Simulation summary

PW91 run on WRuO4 in Cmmm, (010) surface, 6.8 Å film finished: surface energy = 1.1 J m⁻²
GGA-PBE run on cubic tantalum carbide, (001) face, 4.4 Å film (remark: doubtful: it includes the strain energy of another functional's geometry) finished: surface energy = 1.7 J m⁻²; vs experiment: TaC (phase not stated): mean surface energy 1.29 J/m² (1373 K)
MACE-MPA-0 (machine-learned potential) run on Nb-Co-Al compound NbCo2Al in P4/mmm, no. 123, (110) face, 7.9 Å film finished: surface energy = 2.1 J m⁻²
r²SCAN run on LaBC in I4mm, (100) surface, 8.0 Å film finished: surface energy = 0.8 J m⁻²